First-principles data

## orthorhombic SnMgSr2O5 (Cmc2_1)
r²SCAN results
static dielectric constant ε_0: 13.2

## monoclinic Mg2SrBa3Si4O14 (Cm), 600 K
r²SCAN results
cubic anharmonic force as a percentage of the harmonic force at classical thermal displacements: 20
four-phonon percentage of the total scattering rate of heat-carrying phonons: 13
coherence contribution to lattice thermal conductivity in percent: 37

## cubic pyrochlore Ti2Bi2O7, holes
r2SCAN + SOC results
900 K Seebeck coefficient when doped to 1e+18 carriers per cubic centimeter: 881 μV/K
900 K Seebeck coefficient when doped to 1e+19 carriers per cubic centimeter: 682 μV/K
900 K Seebeck coefficient when doped to 1e+20 carriers per cubic centimeter: 484 μV/K
900 K Seebeck coefficient when doped to 1e+21 carriers per cubic centimeter: 284 μV/K

## cubic In7GeIrO8 (F-43m), electron carriers
r2SCAN + SOC results
remark: The undoped crystal's own electrons and holes change the coefficient by 10 μV/K or more up to 10¹⁸ per cm³ at 900 K, and the second set's often at heavier doping and lower temperature too. Those values hang on the gap, and on giving electrons and holes the same relaxation time. r2SCAN usually makes a gap too narrow. HSE06 gives these bands a gap of 1.29 eV
maximum S²σ/τ at room temperature: 1.4 ×10¹⁰ W/(m K² s)
maximum S²σ/τ at 600 K: 3.8 ×10¹⁰ W/(m K² s)
maximum S²σ/τ at 900 K: 7.1 ×10¹⁰ W/(m K² s)